Calculated properties

Crystal; Symmetry; System; Functional; Remark; Result; expt.
BeSiP2; Pmn21; -; PBEsol0; -; volume per atom 16.3 Å3/atom; -
PdNF; P-1; V_F^0, 36-atom cell, chemical potentials of the pure elements; r2SCAN meta-GGA; doubtful: it relaxed to a cell whose proportions differ from the given one's by over 8%; E_form 3.36 eV; -
Ca2SrTe3; Immm; -; HSE03; -; calculated smallest direct gap 2.880 eV; -
PbLaSbO6; P312; (11-20) face, d_slab = 5.5 Å; r²SCAN+rVV10; -; ionization potential (IP) 7.08 eV; -
Cr2ZrHf2N5; R-3m; V_Cr^0, 40 atoms per supercell; BEEF-vdW; doubtful; "electronic density of states near the Fermi level (within about 0.4 eV) 0.287 states/eV per atom; spin polarization near the Fermi level -1.18 %; net spin magnetic moment per cell 12.94 Bohr magnetons; max. atomic spin moment ms 2.400 Bohr magnetons"; -
Ti5NbSi6; Immm; As_Si (site 1 of 3), site fraction 1/12; SOGGA; -; electronic density of states near the Fermi level (within about 0.4 eV) 0.622 states/eV per atom; -
Zn2Cd4Se5Te; P3m1; Zn_Cd^0 (site 3 of 4), 36-atom cell, chemical potentials of the pure elements; r2SCAN meta-GGA; -; E_form -0.27 eV; -
SnBr2; P-3m1; sheet, 4 layers; HSE06 hybrid DFT; -; calculated band-gap energy 2.71 eV; bulk SnBr2 (Pnma): band gap 3.4 eV
Ga3B15P16O2; Cm; near pair; r2SCAN meta-GGA; doubtful: the cells may differ in a second way, such as a distortion that only some of them made, so their differences needn't come from the stated change; pair binding energy (negative = bound) -1.980 eV; -
Ag5Al; Cmmm; -; HSE06 hybrid DFT; -; electronic density of states near the Fermi level (within about 0.4 eV) 0.259 states/eV per atom; -
Cu4RbSe3; P4/mmm; Zn_Cu, site fraction 1/16; DFT (PBEsol); -; substitution energy -0.57 eV; -
W3GeSi5; I4mm; (110) surface, 4.6 Å film; PET-MAD-S 1.6 (machine-learned potential); -; E_surf 2.17 J m⁻²; -